DFT results

At the RPBE level, Li2Pd in P6/mmm (remark: not checked against measurements; the lattice has imaginary phonons at 295 K in one or more functionals) shows a ballistic-limit conductance per cross-sectional area, current crossing the (0001) plane of 0.791 ×10¹⁵ S/m², a ballistic-limit conductance per cross-sectional area, current crossing the (10-10) plane of 0.402 ×10¹⁵ S/m², a ballistic-limit conductance per cross-sectional area, current crossing the (11-20) plane of 0.388 ×10¹⁵ S/m², a ballistic-limit conductance per cross-sectional area, current crossing the (10-11) plane of 0.684 ×10¹⁵ S/m² and a ⟨G/A⟩ in the ballistic limit, averaged over all plane normals of 0.563 ×10¹⁵ S/m². At the r2SCAN+rVV10 level, the reaction MoCl5 → MoCl4* + Cl* at a full inhibitor layer of aniline (bound by aniline → C6H6N* + ½ H2; 3.4 per nm²) on bare WC(0001), ending in W (0.88 nm² cell) (remark: not checked against measurements; from a constrained structure, not a true saddle; the top may be a constrained point on the way into the layer) shows a saddle-point energy relative to the isolated reactants of -1.59 eV. According to ωB97M-V//ωB97X-D3(BJ), gaseous RuO2(NH2O)(OH) has a singlet–triplet splitting E(T) − E(S) of 40.3 kJ/mol. At the DFT-r2SCAN level, the bcc Mo Σ11 (113)[1-10] symmetric tilt grain boundary containing Nb (substituted for Mo where the boundary is most open, one solute atom per 0.99 nm² of grain boundary) (remark: this method missed its lab check) shows a ΔE_seg (bulk Mo substitutional reference, negative = exothermic segregation) of -0.57 eV. At the ωB97M-V/SMD//B3LYP-D4 level, the H3PO4-aided aqueous reaction of water with the SiO2 model cluster Si(OSiH3)(OH)2-OSiH3 that breaks the Si–O bond (with 3 extra explicit water molecules and 1 M etchant, via an associative route) (remark: this method missed its lab check) shows a maximum Gibbs energy rise from the reactants or any minimum to a later transition state at 25 °C of 87.7 kJ/mol, a log10 of the per-bond transition state theory rate in s⁻¹ at 25 °C in 1 M etchant of -2.6 and a log_10 of the per-bond second-order Eyring rate constant (M⁻¹ s⁻¹) at 25 °C in the dilute limit of -2.6. At the optB88-vdW on rev-vdW-DF2 geometries level, an ordered monolayer of the phosphonic acid C4H11O3P (R-PO(OH)2 → RPO3H* + H*, R = butyl, H* on a surface anion) on bare (001)-oriented monoclinic WO3 surface (Γ = 1.84 molecules nm⁻², 1/cell) (remark: this kind of calculation missed its lab check; such changes were mostly too negative; protons moved, so the layer isn't quite the equation's product) shows a surface-dipole contribution to the work function change on coating (vacuum-level step, no band bending) of -1.19 eV. According to TASK on r2SCAN geometries, In-substituted SiGe (F-43m, Si-site dopant fraction 6.25%, dopant concentration 1.5×10²¹ cm⁻³) (chemically ordered alloy, periodic neutral impurities, r2SCAN lattice of the undoped host, spin-orbit coupling neglected) (remark: the same calculation in HSE06 missed its lab check) has a Drude effective mass for an equal density of holes in the rigid bands of the undoped host of 0.321 mₑ and an unscreened plasmon energy of the undoped host at matched hole density in the rigid-band approximation (RBA) of 2.51 eV. According to B2GP-PLYP-D3(BJ)//ωB97X-D3(BJ), gaseous BEt2 (name: diethylboron) has a first adiabatic ionization energy of 5.84 eV. According to transition-state theory on rev-vdW-DF2//r2SCAN+rVV10, the reaction [C6H5N]H* + HfCl4 → [C6H5N]HfCl3* + HCl at a full inhibitor layer of aniline (bound by aniline + OH* → C6H6N* + H2O; 2.3 per nm²), less one molecule per cell, on hydroxylated m-ZrO2(-111) with 4.5 bridging OH/nm² (1.33 nm² periodic slab, gas held at 10 Pa) (remark: not checked against measurements; a higher saddle may lie on the way; from a constrained structure, not a true saddle; with estimated vibrations) has a common logarithm of the forward reaction rate coefficient (per second, from the adsorbed state) at 250 °C of -1.0. At the r2SCAN-D4//ωB97X-D3(BJ) level, the gas-phase dissociative electron attachment e⁻ + PHMe2 → PMe2 + H⁻ (remark: not checked against measurements) shows a thermodynamic threshold (T = 0 K) of 2.54 eV. According to RPBE//rev-vdW-DF2, the niobium trialuminide (211) surface in I4/mmm (outer planes as cut: Al/Al/Al/Nb at depths of 0.0/0.4/0.8/1.3 Å, axes: 3.8 × 3.8 × 8.6 Å) (remark: not checked against measurements) has a γ_surf (at mid-range chemical potentials) of 1.65 J/m^2. At the rev-vdW-DF2 level, diffusion of O toward the bulk at the Al/Sc-terminated Al3Sc(111) surface (θ_O = 4.6 nm⁻² (4 atoms/cell), least-bound adatom, IS: lowest on-surface minimum, FS: lowest subsurface minimum at depth ≤ 2.15 Å, rest of the adlayer still adsorbed) (remark: not checked against measurements) shows an overall energy barrier without zero-point correction of 0.79 eV, a ΔZPE‡ of -0.01 eV and a frequency prefactor evaluated at 300 °C of 6.1e+12 s⁻¹. At the r2SCAN + Kubo-Greenwood on PBEsol geometries level, atomic site-swapping disorder in platinum silicide in Pnma (degree of long-range order η = 0.76, 1 for perfect order, 0 for a random alloy, no lattice vibrations, isotropic average) (remark: not checked against measurements; the perfect host distorts too; part may come from the host's own distortion; the lattice partly rebuilt itself on relaxing; a cell changed shape, which a film might not allow) shows a residual resistivity ρ_0 of 213 μΩ cm. According to DFT-PBEsol, atomic site-swapping disorder in nickel monoaluminide in Pm-3m (long-range atomic order 0.75, ordered limit 1, random limit 0) has a typical Al–Al nearest-neighbor distance of 2.65 Å, a typical nearest-neighbor distance from Al to Ni of 2.40 Å and a typical Ni–Ni nearest-neighbor distance of 2.56 Å. At the r2SCAN+rVV10 level, the reaction P-O + HF → P-F + H-O of one molecule with one P-O bond in PSG with a cation fraction P/(P + Si) of 1/9 (model Si32P4O74) (at one 1.58 Å bond picked for a low transition state, with the attacked P bonded to 4 O, and the leaving O to 1 P and 1 Si at an angle of 137° to the bond, with the molecule beside it, before it reacts) (remark: the glass is a bond-switching model) shows a Bader effective charge of the P being attacked of 3.79 e, a leaving O Bader charge of -1.59 e, a Bader charge of the fluorine from the molecule of -0.81 e and a net atomic charge of the transferred H from Bader analysis of 0.76 e. According to DFT-r2SCAN, an O atom (of a hydroxyl; neighbours Ga at 1.91 Å (which has 4 O), Zn at 2.02 Å (4 O), In at 2.53 Å (5 O); H at 0.975 Å; 0.98 Å from the defect) at interstitial H (charge +1; as a hydroxyl; nearest metals Ga at 2.4 Å, Zn at 2.5 Å, Ga at 2.9 Å, In at 3.0 Å and In at 3.0 Å) in amorphous indium gallium zinc oxide with an atomic ratio of In:Ga:Zn = 1:3:2 (remark: not checked against measurements; a learned potential made the glass; without the cell's charged background, about 0.2 eV higher per unit of positive charge; with the core hole its sign may differ) has a ΔE_B(O 1s, initial state) with respect to the pristine-film O average of 1.24 eV and a change in the atom's initial-state O 1s binding energy on introducing the defect of 2.05 eV. At the a collision-limit estimate on ωB97M-V//PBE0-D3(BJ) level, the gas-phase reaction Ge(OMe)4 → Ge(OMe)3 + OMe (remark: not checked against measurements) shows a log10 of an upper bound on the high-pressure rate constant in s⁻¹ at 200 °C of -21.4, a log10 of an upper bound on the high-pressure rate constant in s⁻¹ at 300 °C of -14.2 and a log10 of an upper bound on the high-pressure rate constant in s⁻¹ at 400 °C of -9.2. At the PBEsol ΔSCF on r2SCAN+rVV10 geometries level, a C atom (bonded to H and C, and to Si of the surface; one of 2 alike) of intact adsorbed C2H2 on pristine (010) facet of Pnma NiSi (smallest lattice constant b) (surface coverage 0.89 nm⁻²) (remark: its lab check passed, but had no case like this; the thin slab distorts; the surface is metastable, as it has a lower form) shows a C 1s binding energy (referenced to the Fermi level, calibrated to one measured line) of 283.35 eV. According to ωB97M-V/SMD//B3LYP-D4 with 12 explicit outer waters, the hydrated C4H14N3⁺ ion in solution (singlet, protonated at amine N; ligand, in any protonation state: diethylenetriamine) has an average total IAO charge on the outer-sphere water molecules of -0.11 e. At the DFT-PBEsol level, Mg-V co-doped wurtzite AlN with 25% Mg and 12.5% V on the cation sites (fully relaxed, single Al30Mg12V6N48 SQS, single domain) (remark: not checked against measurements; the gap is narrow, which makes responses unsure) shows a C11 of 294 GPa, a C12 of 125 GPa, a C13 of 111 GPa, a C33 of 225 GPa and a C44 of 85 GPa. According to PBEsol ΔSCF on r2SCAN geometries, F_N-F_N in gallium nitride (charge +2, atom: F with 3 Ga at 2.05 to 2.15 Å and 1 F at 2.53 Å, part of the defect) (remark: such values missed their lab check, which had only other elements) has a F 1s core-level shift with respect to F_N in the +2 charge state of -0.26 eV. According to r2SCAN-D4//ωB97X-D3(BJ), the gas-phase dissociative electron attachment e⁻ + NiCp(allyl) → Ni(allyl)⁻ + Cp (remark: not checked against measurements) has a thermodynamic threshold (T = 0 K) of 3.40 eV. At the r2SCAN on r2SCAN+rVV10 geometries level, a C atom (in CO; bonded to O, and to O of the surface) of reacted dicobalt hexacarbonyl tert-butylacetylene (split into C10H10Co2O4 (on Ir), CO (on Ir and O) and CO2 (with O from the slab, with no bond to the surface)) on 0.25 ML O(fcc)/Ir(111)-(2×2) (surface coverage 0.98 nm⁻²) (remark: other products may be lower) shows an atoms-in-molecules (AIM) charge on C in the ground state of 2.23 e, a Bader charge of C with the core hole (hole charge included) of 0.97 e and a Bader electron gain ΔN of the adsorbate in response to core ionization (overestimates the transferred charge) of 1.65. According to scalar-relativistic r2SCAN, an isolated neutral Be–In atom pair (μ < 0 if In is δ−, lowest-energy electronic solution found) has a dipole at 0.4 Å internuclear separation of -0.43 D, a dipole at 0.45 Å internuclear separation of -0.59 D, a dipole at 0.5 Å internuclear separation of -0.87 D, a dipole at 0.6 Å internuclear separation of -1.27 D, a dipole at 0.7 Å internuclear separation of -0.50 D and a dipole at 0.8 Å internuclear separation of 0.04 D. According to r2SCAN+rVV10 on rescaled rev-vdW-DF2 geometries, Ru in place of one Ta atom 4.0 Å below the Al-terminated Al3Ta(110) surface (remark: the same calculation in rev-vdW-DF2 missed its lab check on pure metals) has a ΔE_sub (Ru from Ru(s), Ta to Ta(s)) of 0.10 eV. According to HSE06 (partly with r2SCAN force constants) + T-matrix and Boltzmann transport, a Cl_i center in diamond (carbon) (q = +1, no scattering by free electrons or holes) (remark: the same calculation in r2SCAN missed its lab check on dopants that give free carriers; rough, as it's largely extrapolated to long waves; from a small supercell, whose images affect the defect strongly) has a phononic thermal conductivity at 300 K with 1 × 10²¹ defects per cubic centimetre of 194 W/m-K. According to PBE0-D3(BJ)/SMD//B3LYP-D4 with no outer waters, the aqueous-phase complexation reaction WO2(OH)2(H2O)2 + C6H6O2 ⇌ WO(C6H4O2)(OH)2(H2O) + 2 H2O (ligand, in any protonation state: catecholate) (remark: not checked against measurements, and ωB97M-V/SMD's mean absolute error on binding constants is 8.1 log units) has a log K_eq at 25 °C of 4.3. According to r2SCAN+rVV10, NEt3 adsorbed on Si(100)-(2×1), with one H on each dimer atom (non-dissociative adsorption, θ = 0.85 nm⁻²) (remark: not checked against measurements) has an E_ad (negative values indicate attraction to the surface) of -0.38 eV. According to ωB97M-V//ωB97X-D3(BJ), Cl⁺ elimination from WSCl2⁺ in vacuum to yield WSCl (remark: not checked against measurements) has a 0 K dissociation energy of 9.18 eV. As measured, TiSi2 (Fddd) has a work function of 4.1 eV. According to RPBE//rev-vdW-DF2, the titanium disilicide (011) surface in Fddd (outer planes as cut: Si2/Ti2/Si2/Si2 at depths of 0.0/1.0/1.9/3.0 Å, axes: 4.8 × 8.3 × 8.5 Å) (remark: not checked against measurements) has an electron work function of 4.77 eV. According to r2SCAN+rVV10, SiMe3(OMe) adsorbed on hydroxylated α-Al2O3(0001), with 15.3 bridging OH per nm² (coverage 0.73 per nm², intact) has an adsorption-induced deformation energy of the surface of 0.04 eV, a molecular deformation energy on adsorption of 0.03 eV, an interaction energy of the deformed adsorbate and surface of -0.81 eV and a ΔE_c,nl on adsorption (nonlocal dispersion term) of -0.36 eV. At the B3LYP-D4/C-PCM level, the second transition state for cleavage of the Y–O bond in the Y2O3 cluster model Y(OH)F(H2O)-OY(OH)2(H2O) by HF2⁻ in water (3 further explicit waters, etchant at 1 mol/L, a path on which the metal first binds the new group; at this point: Y-F forms) shows an Y–O distance to the leaving group of 2.296 Å, an abs(ν_imag) of 94 1/cm, an Y-F distance (forming bond) of 3.277 Å and an angle of the bond being formed to the leaving-group bond of 86 deg.